Calculated properties

Ir(111) slab with a p(2×2) array of O adatoms in threefold fcc positions (¼ monolayer), Cl atom (bonded to Ir of the surface) of reacted SiMe3Cl (split into C3H9Si (on O) and Cl (on Ir)), adsorption density 0.98 nm⁻² by r²SCAN+rVV10 (remark: other products may be lower) -> length of the Cl-Ir bond to the substrate 2.31 Å, perpendicular height above the outermost heavy atom of the adsorbate-free substrate 1.1 Å